{"compound": "CoCu", "space_group": "R-3m", "method": "HSE06", "largest local magnetic moment (spin contribution) [Bohr magnetons]": 1.986}
{"compound": "BaSrPtZn", "space_group": "R3m", "system": "(11-20) surface plane, t_film = 6.7 Å", "method": "r2SCAN", "average nearest-neighbour interatomic distance [Å]": 2.821, "extent of the slab's atomic coordinates along the surface normal [Å]": 4.692, "minimum nearest-neighbour distance [Å]": 2.453}
{"compound": "SrPdNiGa5", "space_group": "Imm2", "system": "(010) surface, 17.8 Å film", "method": "PBEsol", "E_vac − EF [eV]": 4.01}
{"compound": "Ta3WMn2", "space_group": "P4/mmm", "system": "(101) surface, 11.7 Å film", "method": "LDA", "remark": "doubtful: it includes the strain energy of another functional's geometry", "specific surface energy [J/m^2]": 3.98}
{"compound": "stannite-type Cu2CdGeTe4", "method": "r2SCAN", "a-axis lattice constant [Å]": 6.188, "c-axis length [Å]": 11.98, "measured": "a = 6.14 Å (tetragonal, XRD)"}
{"compound": "Ta6Ru5Rh", "system": "thin film exposing the (100) face, ~12 Å thick ({110} of the parent tetragonal lattice), outermost Ru replaced by Fe", "method": "HSE03", "total magnetic moment per atom [Bohr magnetons per atom]": 0.26}
{"compound": "Bi2O2Se", "space_group": "C2/c", "system": "(100) surface, 16.5 Å film", "method": "SevenNet-l3i5+D3(BJ) (machine-learned potential)", "specific surface energy [J/m^2]": 0.49}
{"compound": "Mg4La2IrCu", "space_group": "Amm2", "system": "neutral Mg vacancy (next to 2 Cu, 1 Ir, 5 La and 4 Mg), 24-atom cell", "method": "HSE06", "density of states N(E) averaged over approximately EF ± 0.4 eV [states/eV per atom]": 0.513}